DFT results

Within PBEsol+D3(BJ), RbCdHg3As3 (rubidium cadmium mercury arsenide) (space group No. 25) (remark: doubtful: it includes the strain energy of another functional's geometry) is found to have an energy of mixing from RbHg4As3 and RbCd4As3 in the P4/mmm structure of 26.57 meV/atom.